Simulation summary

r2SCAN+rVV10 with HSE06 band edges predicts that TiAlN2(110) [P4/mmm] [rock salt (100)]/indium arsenide (110) [F-43m], lattice match 2 (remark: this method failed a lab check: a barrier's change between two metals on one substrate) has a ΦBn of -0.303 eV and a ΦBp of 0.593 eV.